Simulation summary

DFT (PBEsol) gives a (11-20) thin film of SrPtAs (~11 Å thick, indexed on the ordered crystal's axes, outermost Sr replaced by Ba) a mean distance to the nearest neighbour of 2.667 Å, a height between the outermost atoms of 8.953 Å and a distance from a replaced site to the nearest atom of the rest of the film of 3.313 Å.